Simulation summary

SrAg3Ga [I4mm, #107] was studied in r²SCAN-L, where its density of electronic states g(E) within roughly 0.2 eV on either side of the Fermi level equals 0.481 states/eV per atom.